Relaxed structures from a DFT study of interstitial O near the interface of SiO2 on the polar faces of GaN

They can include metastable forms and reference structures, such as a clean host or a free molecule. Learned potentials proposed many of the starting structures, and made any amorphous part.

A periodic cell (Ga79H6N75O74Si33, charge +2), relaxed in r2SCAN:
267
Lattice="11.4786 0 0 -0.4415 11.4701 0 0.483 -0.349 25.1699" pbc="T T T"
N 2.261 8.868 0.433
N 8.417 7.224 0.508
N 4.547 11.127 0.588
N 9.333 4.203 0.689
N 6.204 4.903 0.738
N 3.18 5.754 0.704
N 0.073 6.501 0.697
N 5.369 8.028 0.674
N 1.844 0.479 0.838
N 0.966 3.49 0.833
N 10.664 9.583 0.816
N 7.674 10.368 0.829
N 10.268 1.209 0.898
N 7.144 1.944 0.887
N 4.06 2.744 0.962
Ga 7.967 5.452 1.244
Ga 1.836 7.08 1.236
Ga 10.209 7.753 1.227
Ga 4.03 9.364 1.196
Ga 3.674 0.901 1.323
Ga 11.075 4.759 1.329
Ga 7.15 8.565 1.303
Ga 0.983 10.11 1.298
Ga 6.709 0.13 1.355
Ga 8.924 2.451 1.406
Ga 2.715 4.02 1.419
Ga 4.952 6.224 1.355
Ga 0.519 1.725 1.474
Ga 5.829 3.208 1.509
Ga 9.405 10.909 1.469
N 7.997 5.515 3.241
N 1.847 7.066 3.231
N 10.195 7.793 3.23
N 4.037 9.34 3.213
N 6.687 0.143 3.33
N 3.623 0.912 3.323
N 11.091 4.741 3.298
N 4.931 6.28 3.307
N 7.127 8.557 3.264
N 0.965 10.089 3.274
N 0.531 1.7 3.405
N 8.885 2.462 3.369
N 5.806 3.214 3.432
N 2.713 4.001 3.361
N 9.355 10.867 3.406
Ga 1.858 0.398 3.933
Ga 9.317 4.265 3.924
Ga 3.161 5.794 3.926
Ga 0.071 6.538 3.861
Ga 8.442 7.28 3.893
Ga 5.354 8.073 3.904
Ga 2.296 8.832 3.9
Ga 10.68 9.558 3.908
Ga 7.565 10.335 3.931
Ga 4.482 11.101 3.942
Ga 10.227 1.202 3.972
Ga 7.126 1.921 3.98
Ga 4.024 2.699 3.982
Ga 0.945 3.499 3.965
Ga 6.256 5.018 3.959
N 0.08 6.531 5.847
N 1.832 0.397 5.911
N 10.214 1.206 5.931
N 7.097 1.933 5.932
N 0.943 3.484 5.91
N 9.306 4.274 5.888
N 6.235 5.021 5.924
N 3.169 5.787 5.888
N 8.427 7.294 5.866
N 5.359 8.077 5.899
N 2.295 8.842 5.881
N 10.667 9.572 5.887
N 7.547 10.343 5.904
N 4.472 11.113 5.935
N 4.011 2.71 5.955
Ga 10.2 7.77 6.448
Ga 9.322 10.869 6.444
Ga 6.681 0.153 6.544
Ga 3.582 0.916 6.548
Ga 0.525 1.696 6.504
Ga 8.858 2.488 6.487
Ga 5.79 3.237 6.538
Ga 2.692 4.022 6.528
Ga 11.085 4.746 6.488
Ga 1.848 7.058 6.488
Ga 7.126 8.562 6.538
Ga 0.953 10.085 6.502
Ga 7.987 5.531 6.555
Ga 4.92 6.297 6.552
Ga 4.045 9.333 6.567
N 8.818 2.494 8.425
N 11.077 4.715 8.444
N 1.872 7.076 8.436
N 10.189 7.747 8.412
N 9.314 10.886 8.413
N 6.691 0.158 8.544
N 3.551 0.919 8.548
N 0.524 1.685 8.48
N 5.773 3.25 8.512
N 2.664 4.045 8.491
N 7.969 5.535 8.533
N 4.927 6.31 8.536
N 7.15 8.571 8.542
N 0.907 10.071 8.52
N 4.051 9.347 8.58
Ga 10.176 1.241 8.929
Ga 10.571 9.535 8.885
Ga 3.982 2.769 9.048
Ga 0.106 6.515 8.968
Ga 1.768 0.371 9.137
Ga 7.091 1.965 9.131
Ga 0.925 3.473 9.121
Ga 9.301 4.245 9.085
Ga 7.593 10.359 9.087
Ga 4.485 11.157 9.134
Ga 6.212 5.025 9.198
Ga 3.157 5.808 9.175
Ga 8.469 7.286 9.192
Ga 5.404 8.06 9.197
Ga 2.253 8.82 9.163
N 10.115 1.386 10.817
N 0.225 6.438 10.831
N 10.456 9.747 10.872
N 3.924 2.803 10.983
N 9.297 4.258 11.036
O 7.865 10.274 11.033
N 7.038 2.038 11.091
N 3.2 5.811 11.119
N 2.329 8.855 11.143
N 1.748 0.365 11.237
N 0.898 3.407 11.162
N 6.178 5.046 11.227
N 8.521 7.272 11.183
N 5.491 8.135 11.241
N 4.407 11.238 11.161
Ga 3.493 1.055 11.458
Ga 11.089 4.752 11.538
Ga 4.121 9.396 11.521
Ga 0.348 1.619 11.637
Ga 9.371 11.214 11.601
Ga 8.809 2.529 11.678
Ga 5.655 3.268 11.69
Ga 2.659 4.056 11.813
Ga 7.974 5.479 11.783
Ga 1.848 7.019 11.793
Ga 10.343 7.3 11.817
Ga 7.289 8.599 11.925
N 10.979 9.151 11.854
Ga 4.888 6.339 11.958
Ga 6.292 0.648 12.146
Ga 1.238 10.113 12.176
O 10.899 0.339 13.078
O 10.698 5.882 13.073
O 5.244 2.027 13.211
O 6.302 10.852 13.25
H 2.674 3.931 13.331
H 1.596 7.05 13.301
O 8.837 1.905 13.401
O 8.234 5.254 13.557
O 7.687 8.809 13.689
O 4.901 6.4 13.774
O 1.632 9.927 13.87
Si 9.819 0.927 14.236
Si 9.646 5.492 14.279
Si 7.22 10.192 14.413
O 8.543 11.102 14.732
Si 5.169 2.422 14.844
O 6.212 3.662 14.929
O 3.259 8.053 14.931
O 10.204 4.166 14.974
Si 4.043 6.646 15.131
Si 2.559 9.498 15.104
O 3.734 10.618 15.077
O 3.675 2.873 15.276
O 2.944 5.437 15.267
O 9.739 6.774 15.261
O 10.67 1.65 15.385
O 1.111 3.438 15.645
O 5.674 1.159 15.704
O 6.254 10.16 15.709
Si 11.021 3.151 15.932
Si 2.628 3.977 15.898
O 7.531 5.814 16.067
Si 4.94 11.058 16.056
Si 6.929 4.299 16.239
O 1.701 9.521 16.446
O 4.918 6.738 16.524
Si 8.671 6.938 16.463
O 8.337 8.521 16.645
O 8.042 3.249 16.744
O 10.61 9.89 16.886
O 5.764 4.418 17.357
O 10.501 3.274 17.47
O 2.759 4.11 17.477
Si 9.13 9.653 17.529
Si 0.584 9.596 17.589
O 4.457 10.826 17.563
O 8.178 10.954 17.727
Si 5.397 5.922 17.877
O 9.266 6.482 17.891
Si 8.973 3.166 18.084
O 0.564 8.18 18.384
O 0.992 10.825 18.569
O 6.739 6.424 18.685
O 8.734 1.794 18.879
Si 2.851 4.874 18.891
O 4.168 5.83 18.907
O 9.479 9.189 19.042
Si 5.006 -0.163 19.116
Si 8.123 0.308 19.063
O 8.519 4.358 19.09
Si 8.274 5.966 19.076
O 1.565 5.815 19.164
O 6.536 0.331 19.258
O 4.071 1.146 19.326
Si 1.079 7.286 19.64
O 2.996 3.666 19.924
O 4.133 10.032 20.045
Si 1.277 -0.107 20.096
O 1.702 1.44 20.288
Si 3.189 2.117 20.298
O 2.347 8.056 20.28
Si 9.544 10.084 20.406
O 8.249 11.043 20.395
O 8.705 6.615 20.477
O 10.786 11.105 20.527
O 11.34 7.058 20.709
Si 2.951 9.392 20.973
O 1.79 10.512 21.074
Si 9.876 7.334 21.338
O 9.624 8.925 21.509
O 3.98 2.24 21.694
O 5.335 0.056 22.319
O 3.269 8.962 22.515
Si 4.825 1.488 22.822
O 9.699 6.741 22.864
O 5.741 8.959 23.387
O 4.892 4.466 23.498
O 11.055 4.56 23.539
O 2.298 5.048 23.544
O 1.11 7.651 23.488
O 6.034 2.237 23.611
O 9.722 2.227 23.616
O 8.338 4.434 23.62
O 6.962 6.567 23.643
O 1.088 1.205 23.721
O 7.755 -0.239 23.797
O 4.259 6.911 23.785
O 8.319 8.64 23.801
Si 2.261 8.715 23.777
Ga 5.572 10.694 23.756
O 9.884 10.662 23.82
O 3.675 1.024 23.945
Ga 0.729 5.902 23.895
Si 8.517 7.054 23.93
O 1.588 10.204 23.869
Si 9.759 3.77 24.029
Ga 6.58 4.017 23.953
Ga 10.821 0.905 24.081
Si 3.748 5.386 24.069
Si 5.717 7.559 24.066
Si 2.275 0.285 24.24
Si 8.414 10.175 24.223
H 7.586 1.569 25.03
H 1.462 3.089 24.978
H 11.093 9.359 24.969
H 4.627 2.427 25.116

A periodic cell (Ga79H6N75O74Si33, charge +1, net moment 1 μB), relaxed in r2SCAN:
267
Lattice="11.4786 0 0 -0.4415 11.4701 0 0.483 -0.349 25.1699" pbc="T T T"
N 2.268 8.818 0.417
N 8.425 7.169 0.487
N 4.556 11.075 0.593
N 9.344 4.147 0.684
N 6.215 4.841 0.731
N 3.187 5.697 0.692
N 0.082 6.446 0.689
N 5.376 7.969 0.667
N 1.847 0.425 0.828
N 0.969 3.43 0.831
N 10.669 9.525 0.809
N 7.68 10.313 0.831
N 10.274 1.155 0.898
N 7.16 1.884 0.889
N 4.069 2.683 0.955
Ga 7.978 5.397 1.244
Ga 1.843 7.026 1.234
Ga 10.215 7.697 1.228
Ga 4.035 9.306 1.194
Ga 3.675 0.843 1.329
Ga 11.084 4.704 1.338
Ga 4.959 6.161 1.347
Ga 7.161 8.506 1.304
Ga 0.987 10.054 1.293
Ga 6.72 0.073 1.372
Ga 8.937 2.396 1.421
Ga 2.721 3.959 1.411
Ga 0.524 1.665 1.484
Ga 5.841 3.144 1.505
Ga 9.414 10.852 1.474
N 8.014 5.443 3.242
N 1.849 6.996 3.224
N 10.203 7.726 3.224
N 4.043 9.267 3.202
N 6.706 0.071 3.34
N 3.626 0.84 3.318
N 2.716 3.925 3.349
N 11.099 4.673 3.304
N 4.939 6.202 3.292
N 7.143 8.485 3.265
N 0.969 10.023 3.263
N 0.532 1.627 3.409
N 8.904 2.386 3.378
N 5.823 3.137 3.424
N 9.367 10.796 3.404
Ga 1.858 0.326 3.947
Ga 9.328 4.184 3.946
Ga 3.164 5.718 3.916
Ga 0.071 6.473 3.876
Ga 8.461 7.206 3.911
Ga 5.363 7.994 3.89
Ga 2.294 8.764 3.897
Ga 10.689 9.489 3.922
Ga 4.493 11.029 3.932
Ga 10.238 1.118 4.007
Ga 7.147 1.851 3.997
Ga 4.036 2.63 3.974
Ga 0.95 3.422 3.978
Ga 6.269 4.943 3.954
Ga 7.588 10.263 3.952
N 1.829 0.319 5.913
N 7.13 1.853 5.948
N 4.029 2.632 5.932
N 0.941 3.393 5.919
N 9.318 4.167 5.907
N 6.252 4.933 5.909
N 3.169 5.696 5.867
N 0.068 6.462 5.857
N 8.454 7.205 5.884
N 5.365 7.979 5.872
N 2.284 8.764 5.866
N 10.681 9.495 5.886
N 7.579 10.257 5.928
N 4.488 11.029 5.908
N 10.226 1.091 5.962
Ga 6.695 0.069 6.537
Ga 3.59 0.836 6.52
Ga 8.899 2.376 6.549
Ga 5.806 3.15 6.538
Ga 2.698 3.927 6.527
Ga 11.093 4.67 6.504
Ga 4.923 6.194 6.533
Ga 1.849 6.969 6.471
Ga 10.216 7.729 6.515
Ga 7.128 8.466 6.523
Ga 4.045 9.242 6.522
Ga 0.948 10.012 6.545
Ga 9.361 10.757 6.536
Ga 0.521 1.607 6.562
Ga 8.001 5.433 6.563
N 11.082 4.649 8.449
N 1.871 6.963 8.405
N 6.697 0.068 8.528
N 3.574 0.834 8.478
N 0.508 1.59 8.533
N 8.893 2.354 8.499
N 5.797 3.144 8.5
N 2.669 3.928 8.473
N 7.979 5.418 8.534
N 4.925 6.173 8.502
N 10.202 7.733 8.484
N 7.125 8.457 8.511
N 4.046 9.236 8.501
N 0.926 10.008 8.532
N 9.354 10.727 8.522
Ga 3.997 2.655 9.048
Ga 0.102 6.449 8.973
Ga 7.582 10.239 9.044
Ga 10.205 1.06 9.118
Ga 7.126 1.885 9.127
Ga 0.92 3.395 9.147
Ga 9.328 4.144 9.115
Ga 5.363 7.934 9.128
Ga 2.252 8.716 9.1
Ga 4.46 11.044 9.053
Ga 1.826 0.316 9.171
Ga 6.214 4.906 9.22
Ga 3.151 5.689 9.153
Ga 8.461 7.186 9.155
Ga 10.669 9.47 9.225
N 0.167 6.465 10.838
N 10.165 0.989 11.047
N 3.95 2.676 10.952
O 7.58 10.218 11.039
N 4.443 11.056 11.05
N 7.12 1.881 11.097
N 0.856 3.389 11.136
N 9.321 4.127 11.057
N 3.163 5.684 11.087
N 8.458 7.18 11.137
N 5.361 7.952 11.127
N 2.274 8.726 11.052
N 1.85 0.32 11.176
N 6.18 4.88 11.239
N 10.675 9.43 11.331
Ga 4.023 9.246 11.442
Ga 6.636 0.133 11.618
Ga 3.62 0.942 11.592
Ga 11.064 4.785 11.578
Ga 0.448 1.573 11.716
Ga 8.919 2.349 11.712
Ga 10.299 7.516 11.683
Ga 5.679 3.062 11.756
Ga 2.656 3.922 11.786
Ga 7.981 5.347 11.781
Ga 1.831 6.928 11.768
Ga 7.11 8.365 11.786
Ga 4.846 6.168 11.932
Ga 1.042 9.99 11.897
Ga 9.36 10.753 11.871
O 10.603 6.034 13.034
O 4.999 2.135 13.26
H 2.632 3.85 13.312
H 1.64 6.918 13.283
O 6.128 11.158 13.322
O 11.639 1.098 13.459
O 9.185 2.188 13.505
O 8.195 5.28 13.571
O 7.014 8.623 13.576
O 1.592 9.876 13.617
O 4.854 6.351 13.745
N 8.62 10.673 13.801
Si 6.92 10.092 14.207
Si 10.325 1.414 14.321
Si 9.585 5.67 14.267
O 9.619 -0.084 14.77
O 3.284 8.154 14.772
Si 5.046 2.518 14.853
Si 2.478 9.554 14.917
O 6.141 3.724 14.963
O 3.638 10.698 15.011
Si 4.017 6.738 15.077
O 10.184 4.488 15.162
O 9.573 7.024 15.168
O 2.889 5.584 15.31
O 3.583 3.003 15.363
O 6.226 10.285 15.647
O 5.537 1.257 15.741
O 10.631 1.986 15.773
O 1.048 3.743 15.84
Si 2.605 4.143 15.981
O 7.431 5.955 16.027
Si 4.852 11.144 15.99
Si 10.974 3.518 16.179
Si 6.858 4.425 16.233
O 1.601 9.539 16.262
Si 8.56 7.081 16.426
O 4.851 6.896 16.499
O 8.252 8.669 16.652
O 8 3.433 16.794
O 10.588 9.948 16.883
O 5.711 4.589 17.368
Si 0.587 9.613 17.502
Si 9.104 9.765 17.524
O 4.431 10.843 17.512
O 2.829 4.24 17.55
O 10.418 3.662 17.701
O 8.226 11.116 17.713
O 9.174 6.583 17.84
Si 5.336 6.098 17.857
Si 8.867 3.381 18.174
O 0.572 8.183 18.283
O 1.063 10.8 18.515
O 6.666 6.657 18.644
O 8.661 1.965 18.909
O 4.15 6.001 18.946
Si 8.13 0.443 19.048
Si 2.884 4.978 18.965
O 9.432 9.277 19.036
Si 5.01 -0.124 19.053
Si 8.173 6.152 19.059
O 6.542 0.356 19.212
O 8.32 4.538 19.174
O 4.107 1.211 19.267
O 1.558 5.862 19.251
Si 1.048 7.358 19.604
Si 1.321 -0.057 20.018
O 3.081 3.747 19.975
O 4.135 10.087 20.008
O 1.727 1.505 20.159
O 2.29 8.171 20.233
Si 3.223 2.166 20.254
O 8.728 -0.276 20.38
O 8.629 6.817 20.443
Si 9.546 10.189 20.384
O 10.828 11.164 20.445
O 11.283 7.175 20.648
Si 2.951 9.464 20.949
O 1.83 10.628 21.063
Si 9.837 7.451 21.314
O 9.619 9.047 21.514
O 3.975 2.186 21.677
O 5.345 0.01 22.32
O 3.263 8.964 22.475
Si 4.821 1.44 22.808
O 9.682 6.765 22.805
O 5.724 8.92 23.393
O 4.906 4.439 23.48
O 11.037 4.551 23.523
O 2.304 4.99 23.534
O 1.137 7.597 23.458
O 6.026 2.195 23.599
O 9.74 2.192 23.601
O 8.344 4.397 23.613
O 6.958 6.527 23.625
O 1.088 1.159 23.714
O 7.761 -0.28 23.797
O 4.249 6.873 23.773
O 8.3 8.602 23.799
Si 2.276 8.675 23.752
O 9.886 10.621 23.832
Ga 5.576 10.657 23.767
O 3.671 0.976 23.93
Ga 6.586 3.969 23.949
Ga 0.743 5.858 23.893
Si 8.515 7.016 23.908
O 1.581 10.154 23.858
Si 9.765 3.732 24.025
Ga 10.824 0.864 24.09
Si 3.753 5.341 24.06
Si 5.714 7.514 24.061
Si 2.274 0.235 24.232
Si 8.416 10.132 24.229
H 7.61 1.501 25.032
H 1.46 3.022 24.977
H 11.096 9.304 24.963
H 4.641 2.36 25.11

A periodic cell (Ga79H6N75O74Si33, charge +1, net moment 1 μB), relaxed in r2SCAN:
267
Lattice="11.4786 0 0 -0.4415 11.4701 0 0.483 -0.349 25.1699" pbc="T T T"
N 2.278 8.843 0.422
N 8.435 7.195 0.503
N 4.565 11.103 0.6
N 9.353 4.175 0.692
N 6.221 4.871 0.731
N 3.192 5.725 0.703
N 0.092 6.476 0.701
N 5.385 7.998 0.678
N 1.861 0.455 0.826
N 0.977 3.459 0.839
N 10.684 9.557 0.817
N 7.694 10.341 0.839
N 10.285 1.179 0.902
N 7.168 1.915 0.891
N 4.075 2.712 0.953
Ga 7.984 5.423 1.25
Ga 1.852 7.057 1.249
Ga 10.228 7.729 1.24
Ga 4.043 9.334 1.203
Ga 3.685 0.873 1.339
Ga 11.094 4.734 1.347
Ga 7.17 8.535 1.315
Ga 1.003 10.083 1.301
Ga 6.731 0.102 1.375
Ga 8.948 2.423 1.423
Ga 2.729 3.988 1.422
Ga 4.966 6.189 1.354
Ga 0.536 1.692 1.489
Ga 5.845 3.176 1.505
Ga 9.427 10.879 1.485
N 8.021 5.482 3.243
N 1.86 7.037 3.242
N 10.218 7.766 3.234
N 4.048 9.304 3.208
N 6.713 0.108 3.341
N 3.633 0.878 3.324
N 11.111 4.714 3.312
N 4.944 6.24 3.297
N 7.151 8.522 3.275
N 0.982 10.059 3.274
N 0.544 1.662 3.416
N 8.916 2.424 3.381
N 5.824 3.18 3.423
N 2.723 3.965 3.359
N 9.38 10.831 3.415
Ga 9.338 4.229 3.943
Ga 3.174 5.757 3.933
Ga 0.083 6.512 3.893
Ga 8.476 7.245 3.913
Ga 5.367 8.033 3.896
Ga 2.306 8.805 3.922
Ga 10.704 9.527 3.938
Ga 4.498 11.065 3.938
Ga 1.869 0.361 3.962
Ga 10.249 1.155 4.014
Ga 7.15 1.894 3.985
Ga 4.039 2.667 3.984
Ga 0.959 3.459 3.986
Ga 6.274 4.986 3.958
Ga 7.597 10.303 3.958
N 1.84 0.357 5.929
N 7.127 1.913 5.925
N 4.024 2.674 5.941
N 0.949 3.436 5.926
N 9.33 4.228 5.9
N 6.255 4.991 5.91
N 3.179 5.74 5.886
N 0.084 6.508 5.878
N 8.477 7.252 5.881
N 5.366 8.027 5.872
N 2.3 8.814 5.899
N 10.699 9.541 5.906
N 7.587 10.305 5.93
N 4.489 11.072 5.907
N 10.236 1.139 5.975
Ga 6.693 0.13 6.521
Ga 3.599 0.875 6.543
Ga 8.893 2.44 6.511
Ga 5.801 3.208 6.528
Ga 2.7 3.974 6.547
Ga 11.105 4.714 6.515
Ga 1.865 7.018 6.498
Ga 10.232 7.776 6.537
Ga 7.135 8.501 6.507
Ga 9.37 10.797 6.543
Ga 0.542 1.65 6.566
Ga 8.006 5.488 6.562
Ga 4.931 6.251 6.556
Ga 4.067 9.294 6.557
Ga 0.96 10.057 6.588
N 8.876 2.445 8.449
N 1.892 7.019 8.431
N 6.693 0.159 8.481
N 3.58 0.878 8.502
N 0.532 1.63 8.546
N 5.776 3.224 8.48
N 2.659 3.981 8.497
N 11.099 4.692 8.463
N 7.98 5.483 8.531
N 4.929 6.247 8.533
N 10.229 7.789 8.516
N 7.143 8.481 8.461
N 4.087 9.297 8.547
N 9.361 10.787 8.541
N 0.94 10.057 8.593
Ga 10.191 1.158 9.002
Ga 0.127 6.491 8.994
Ga 7.555 10.291 8.989
Ga 7.112 1.969 9.083
Ga 3.992 2.704 9.055
Ga 9.329 4.217 9.098
Ga 2.292 8.766 9.136
Ga 4.493 11.119 9.114
Ga 1.853 0.364 9.232
Ga 0.921 3.426 9.183
Ga 6.213 4.968 9.223
Ga 3.163 5.737 9.185
Ga 8.475 7.249 9.155
Ga 5.415 7.996 9.182
Ga 10.669 9.533 9.28
O 7.1 10.077 10.772
N 10.138 1.236 10.939
N 3.924 2.73 10.946
N 0.223 6.448 10.857
N 7.07 2.03 11.035
N 9.313 4.259 11.034
N 3.179 5.703 11.123
N 2.378 8.75 11.082
N 4.505 11.154 11.113
N 0.832 3.349 11.213
N 6.175 4.946 11.246
N 8.498 7.255 11.15
N 1.897 0.347 11.277
N 5.42 7.968 11.261
N 9.245 0.276 11.393
N 10.801 9.367 11.449
Ga 6.844 0.197 11.53
Ga 4.126 9.333 11.455
Ga 11.08 4.785 11.599
Ga 3.707 1.016 11.717
Ga 8.805 2.547 11.692
Ga 5.645 3.126 11.72
Ga 10.358 7.481 11.704
Ga 0.419 1.493 11.765
Ga 2.648 3.942 11.806
Ga 7.965 5.454 11.764
Ga 1.872 6.961 11.792
Ga 7.209 8.521 11.77
Ga 1.153 9.975 11.937
Ga 4.858 6.215 11.973
Ga 9.625 10.447 12.494
O 10.63 6.017 13.059
O 4.902 2.103 13.22
O 6.847 0.015 13.3
O 11.165 0.473 13.328
H 2.636 3.86 13.333
H 1.651 6.965 13.303
O 8.033 9.419 13.308
O 9.204 2.286 13.441
O 8.185 5.323 13.554
O 1.555 9.825 13.689
O 4.912 6.424 13.795
Si 10.002 1.199 14.301
Si 9.588 5.634 14.264
Si 7.285 10.616 14.285
O 9.097 -0.092 14.745
Si 5.022 2.448 14.825
O 6.123 3.657 14.923
O 3.22 8.082 14.897
Si 2.469 9.51 14.965
O 3.673 10.618 14.969
O 10.153 4.405 15.116
Si 4.025 6.699 15.124
O 9.585 6.959 15.206
O 2.938 5.495 15.281
O 3.573 2.907 15.386
O 6.276 10.255 15.497
O 10.681 1.855 15.585
O 5.555 1.19 15.69
O 1.043 3.655 15.737
Si 4.898 11.068 15.93
Si 2.59 4.07 15.952
O 7.441 5.862 16.043
Si 10.97 3.384 16.057
Si 6.843 4.336 16.212
O 1.607 9.591 16.316
O 4.866 6.832 16.54
Si 8.564 6.992 16.457
O 8.218 8.566 16.7
O 7.977 3.324 16.76
O 10.545 9.88 16.849
O 5.692 4.493 17.344
O 2.745 4.197 17.526
Si 0.542 9.592 17.512
Si 9.076 9.686 17.528
O 4.503 10.768 17.463
O 10.425 3.484 17.589
O 8.16 11.013 17.709
Si 5.342 5.996 17.875
O 9.195 6.494 17.86
Si 8.884 3.266 18.118
O 0.56 8.154 18.279
O 0.955 10.786 18.538
O 6.681 6.517 18.672
O 8.677 1.864 18.872
Si 2.844 4.92 18.947
O 4.142 5.902 18.945
Si 4.99 -0.169 19.008
Si 8.095 0.366 19.04
O 9.46 9.243 19.04
O 8.378 4.423 19.14
Si 8.2 6.035 19.072
O 6.506 0.346 19.213
O 4.046 1.144 19.195
O 1.538 5.826 19.24
Si 1.041 7.325 19.598
O 3.033 3.681 19.941
O 4.112 10.055 19.976
Si 1.271 -0.096 20.052
O 1.706 1.455 20.198
Si 3.208 2.105 20.223
O 2.298 8.122 20.216
Si 9.521 10.143 20.4
O 8.238 11.118 20.374
O 8.652 6.703 20.455
O 10.785 11.138 20.518
O 11.286 7.154 20.657
Si 2.942 9.423 20.933
O 1.801 10.563 21.052
Si 9.833 7.399 21.32
O 9.572 8.987 21.512
O 4.023 2.154 21.61
O 5.342 -0.002 22.333
O 3.266 8.938 22.459
Si 4.839 1.447 22.789
O 9.686 6.756 22.828
O 5.732 8.936 23.4
O 4.901 4.44 23.498
O 11.051 4.567 23.534
O 2.309 5.02 23.542
O 1.131 7.628 23.474
O 6.048 2.21 23.566
O 9.749 2.211 23.611
O 8.351 4.41 23.619
O 6.968 6.544 23.639
O 1.095 1.177 23.713
O 7.771 -0.262 23.804
O 4.265 6.886 23.783
O 8.312 8.62 23.814
Si 2.287 8.692 23.753
O 1.625 10.185 23.85
O 9.896 10.637 23.826
Ga 5.587 10.671 23.783
O 3.674 1.032 23.914
Ga 6.591 3.983 23.947
Ga 0.747 5.884 23.906
Si 8.523 7.034 23.927
Si 9.774 3.752 24.034
Ga 10.833 0.88 24.093
Si 3.758 5.36 24.073
Si 5.725 7.534 24.073
Si 2.292 0.268 24.23
Si 8.429 10.152 24.237
H 7.621 1.531 25.034
H 1.468 3.054 24.985
H 11.108 9.333 24.97
H 4.63 2.386 25.107
